First-principles data

| Formula | Space group | System | Theory | Remark | Result | measured |
|---|---|---|---|---|---|---|
| orthorhombic Mo2S3Se | Pmm2 | +3.6% (010) biaxial strain | PBE+D3(BJ) | - | lattice constant a 3.294 Å; lattice parameter b 12.12 Å; unit cell dimension c 5.702 Å; mass per unit volume 5.357 g/cm^3; mean nearest-neighbor separation 2.445 Å; shortest Mo–neighbor distance in the first coordination shell 2.411 Å | - |
| SrCeO3 | P3m1 | -1% biaxial strain in the (0001) plane | GGA-PBE | - | lattice strain Δd/d0 of the (0001) planes 1.038 % | - |
| tetragonal In2AsSb | P-4m2 | at 1.5 gigapascals | GGA-PBE | - | lowest optical phonon frequency at Γ (imaginary shown as negative) 40.05 cm^-1 | - |
| trigonal Ba3SrTa2O9 | P-3m1 | (11-20) plane strained biaxially by +2%, remaining dimensions unchanged | GGA-PBEsol | - | effective mass of electrons 0.71 m_e | - |
| AlSb | F-43m | - | optB86b-vdW | - | theoretical direct gap Eg,dir 1.369 eV | smallest direct gap 2.2 eV (Gamma-point gap) |
| tetragonal Fe5Co2PdNi2 | P4/mmm | - | GGA-PBE | - | electronic density of states near the Fermi level (within about 0.2 eV) 1.148 states/eV per atom; degree of spin polarisation around EF -74.80 %; maximum atom-resolved spin moment 2.877 μ_B | - |
| wurtzite CdSe | P63mc | +1.6% biaxial strain in the (0001) plane, other dimensions held | HSE06@PBE | - | theoretical direct gap Eg,dir 1.376 eV | unstrained CdSe (wurtzite, P63mc): band gap 1.73 eV (at Γ) |
| tetragonal BaSr2Sn3O9 | P4/mmm | uniaxial [110] strain of +1.6% | PET-OMAD-S (machine-learned potential) | - | mean atomic volume 13.7 Å3/atom | - |
| tetragonal RuAl2 | I4/mmm | (001) plane strained biaxially by +1%, remaining dimensions unchanged | GGA-PBE | - | lowest optical phonon frequency at Γ (imaginary shown as negative) 235.9 cm^-1 | - |
| orthorhombic HfSnO4 | Cmmm | uniaxial [100] strain of +3% | LDA | - | theoretical direct gap Eg,dir 1.844 eV | - |
| orthorhombic Rb4HCl3 | Imma | - | GGA-PBEsol | - | mass per unit volume 2.804 g/cm^3; mean nearest-neighbor separation 3.135 Å; lattice constant a 6.453 Å; lattice parameter b 6.460 Å; unit cell dimension c 25.52 Å | - |
| Ru4GeSi3 | R3 | -1.5% biaxial strain in the (0001) plane | GGA-PBEsol | doubtful: the gap is so narrow that the bands may be crossed or inverted | theoretical electronic band gap 0.13 eV | - |
| trigonal LaLuO3 | P3m1 | - | GGA-PBEsol | - | static εr 21.2 | LaLuO3 (perovskite, Pnma): static permittivity 22 (single crystal) |
| GeCrTe3 | - | sheet, ε_biax = +4% in plane | MACE-MPA-0 (machine-learned potential) | - | total energy per atom referenced to zero strain 25.27 meV atom⁻¹; mean normal membrane stress (tension positive) 2.216 N/m | - |
| monoclinic Ti5NbN6 | C2/m | -1.5% (001) biaxial strain | CHGNet 0.3.0 (machine-learned potential) | - | mean atomic volume 9.7 Å3/atom | - |
| monoclinic TaCu | C2/m | +2% (010) biaxial strain | LDA (VWN) | - | electronic density of states near the Fermi level (within about 0.2 eV) 0.763 states/eV per atom | - |